Computed values

[HSE06] Ag3TaSe2Te2 [Cmm2], neutral Te vacancy, 32-atom cell: calculated largest energy gap near the Fermi level = 2.030 eV, calculated ε(lowest unoccupied) − ε(highest occupied) = 2.030 eV
[HSE06] MgCd5S4Te2 [P3m1], Se_Te defect (next to 4 Cd), 1-in-8 replacement: calculated largest energy gap near the Fermi level = 0.985 eV, calculated ε(lowest unoccupied) − ε(highest occupied) = 0.985 eV